| Compound | Space group | Functional | Remark | E_f [eV atom⁻¹] |
|---|---|---|---|---|
| ZrTa₅C₄ | P3m1 | SCAN | doubtful: it includes the strain energy of another functional's geometry | -0.42 |